First-principles data

* In₂O₃(111) (bixbyite, Ia-3, fluorinated surface, 3.4 F/nm²), ligand transfer F* + AlCl(CH3)2 → Cl* + AlF(CH3)2, which hands Cl to a top In atom (originally bonded to 3 O and 3 F), 1.78 nm² cell: r2SCAN+rVV10 (remark: the saddle may be that of another motion) Cl-In separation at the saddle point (bond formed in the reaction) 2.59 Å, Al-F separation at the saddle point (bond formed in the reaction) 1.70 Å, r(Al-Cl) at the TS, bond broken 3.14 Å, length of the shortest of 3 scissile F-In bonds in the transition-state geometry 2.31 Å, length of the longest of 3 scissile F-In bonds in the transition-state geometry 4.80 Å, lower-bound estimate of the imaginary harmonic frequency at the transition state 54 cm-1